BaSnZnSb2 [#9], neutral Vac_Ba, 30-atom cell, from the pure elements / MACE-MPA-0 (machine-learned potential) / ΔEf 2.69 eV
CoNi6Sb [#123] / DFT (r2SCAN) / electronic density of states near the Fermi level (within about 0.4 eV) 0.881 states/eV per atom / spin polarization P close to the Fermi level -60.92 % / maximum local spin moment 2.109 μ_B
(100)-oriented CaZnAl surface [#44], 4.5 Å film / EV93 (remark: doubtful) / electronic density of states near the Fermi level (within about 0.2 eV) 0.597 states/eV per atom
CaY3Pt8 [P3m1] / hybrid DFT (HSE06) / electronic density of states near the Fermi level (within about 0.4 eV) 0.446 states/eV per atom
BaPd2Al [#166], neutral Vac_Ba, 52-atom cell / HSE12 / electronic density of states near the Fermi level (within about 0.4 eV) 0.372 states/eV per atom
CsAgCdTe2 [#119] / DFT (r2SCAN) / harmonic average of the effective mass of holes over crystal directions 0.476 mₑ
CsAgZrF6 [#149], neutral F_i, 27-atom cell / hybrid DFT (HSE06) / max. displacement of host atoms 1.463 Å
(010)-oriented In3GaPAs3 surface [#8], 8.4 Å film / PBEsol+D3 / CBM depth below vacuum 3.86 eV
K3BP2 [C2/c], (110) surface, 12.3 Å film / HISS (remark: doubtful: it includes the strain energy of another functional's geometry) / E_surf 0.25 J/m2
NbMoN2 [#51], neutral N_i, 32-atom cell / DFT (r2SCAN) / max. displacement of host atoms 0.653 Å
MnPd14Cu [#123], neutral Cu_Pd (site 1 of 5), 32-atom cell, from the pure elements / DFT (r2SCAN) / ΔEf -0.12 eV
Ti5GaSi2 [I4/mcm], neutral Ga vacancy, 32-atom cell / DFT (r2SCAN) / average outward movement of the atoms coordinating the defect site 0.020 Å / max. displacement of host atoms 0.057 Å
PdAu3Ag5Sn3 [P3m1], Pt substituting for Pd, 1 in 4 / hybrid DFT (HSE06) / electronic density of states near the Fermi level (within about 0.4 eV) 0.287 states/eV per atom
TiCo4Ni4 [#139] / SevenNet-0 (machine-learned potential) / compression modulus 149 GPa
Pt3PdNi2Si6 [#25] / hybrid DFT (HSE06) / atomic volume 13.4 Å³/atom
corundum-type V2O3, Li_V, 1 in 16 / DFT (PBEsol) (remark: doubtful) / ΔE_sub -0.27 eV
YZnFeO6 [#149] / r2SCAN-L (remark: doubtful) / electronic density of states near the Fermi level (within about 0.4 eV) 0.765 states/eV per atom / spin polarization P close to the Fermi level 1.88 %
TiMoSe3Te [#156] / DFT (LDA) / electronic density of states near the Fermi level (within about 0.4 eV) 0.397 states/eV per atom
ZnSiO3 [#72], Pt_Zn, 1 in 8 / hybrid DFT (HSE06) / calculated maximum gap around the Fermi energy 4.067 eV / calculated highest occupied to lowest unoccupied eigenvalue gap 4.067 eV
half-Heusler TiPtGe [F-43m], Lu substituting for Ti, 1 in 8 / DFT (r2SCAN) / lattice parameter a 5.996 Å / avg. dopant–NN distance (4 neighbors) 2.698 Å / atomic volume change ΔΩ/Ω0 2.362 %
K8CoCuP4 [#10] / DFT (PBEsol) / atomic volume 32.3 Å³/atom
Ag5BiTe6 [#12] / hybrid DFT (HSE06) / electronic density of states near the Fermi level (within about 0.4 eV) 0.460 states/eV per atom
PbSn2S2Se [#36] / hybrid DFT (HSE06) / calculated energy gap 1.22 eV
LaInO3 [P21/m], (010) surface, 4.1 Å film / DFT (PBEsol) / CBM depth below vacuum 2.79 eV
Lu2CAt2 [#164], 2D sheet, 3 layers / r2SCAN+D3(BJ) / cleavage energy 0.33 J/m2
ordered ZnS0.25Te0.75 [#156], Sb_Te (site 2 of 3), 1 in 12 / hybrid DFT (HSE06) / calculated highest occupied to lowest unoccupied eigenvalue gap 0.000 eV
VCrPt2 [#123] / DFT (LDA) (remark: doubtful) / atomic volume 13.2 Å³/atom
(111)-oriented MnSb2 surface [#205], 7.5 Å film / DFT (PBEsol) / E_surf 0.76 J/m2
LaFeSi2 [#63], Ge_Si (5-fold site), 1 in 16 / hybrid DFT (HSE06) (remark: doubtful: it includes the strain energy of another functional's geometry) / ΔE_sub 0.52 eV
Y2HfRh2 [#127], neutral Vac_Hf, 30-atom cell, from the pure elements / mBEEF (remark: doubtful: it includes the strain energy of another functional's geometry) / ΔEf 1.70 eV
Li2AlBS4 [#82], Si_B, 1 in 8 / HSEsol (remark: doubtful: the cell isn't fully relaxed) / calculated maximum gap around the Fermi energy 3.526 eV / calculated highest occupied to lowest unoccupied eigenvalue gap 0.210 eV / cell spin magnetic moment 1 μ_B / maximum local spin moment 0.226 μ_B
V2CdBr6 [#12] / rVV10 (remark: not the ground state) / lowest optical-branch frequency at the BZ center (negative for an imaginary mode) 38.08 cm-1